DFT results

formula, space group, functional, HSE06 hole DOS mass [m0]
InGaSe3, P61, "HSE06 with spin-orbit coupling where it matters, at 300 K", 2.61
BaAg2Te2, Pnma, "HSE06 with spin-orbit coupling where it matters, at 300 K", 0.47